First-principles data

When the monoanion [As(C₃H₂O₄)(OH)₄]⁻ in water solution (trigonal bipyramidal, singlet, ligand bound by 1 carboxyl O; ligand, in any protonation state: malonate) is calculated with B3LYP-D4/C-PCM with no outer waters, the arsenic–carboxyl oxygen bond length is 1.975 Å, the shortest As–OH bond length is 1.733 Å and the longest As–OH bond length is 1.793 Å.